Calculated properties

CaZn$_4$Se$_5$ in I-4m2 by TASK → hole mass (harmonic mean over directions) 0.792 m_e
HfAuAl in F-43m by rMGGAC → hole mass (harmonic mean over directions) 0.908 m_e
RbMgBiCl$_6$ in P312 by r2SCAN+rVV10 (remark: doubtful) → hole mass (harmonic mean over directions) 6.319 m_e
Nb$_2$Os$_3$Sn$_2$ in R3m by r2SCAN (remark: doubtful: the gap is so narrow that the bands may be inverted) → hole mass (harmonic mean over directions) 0.458 m_e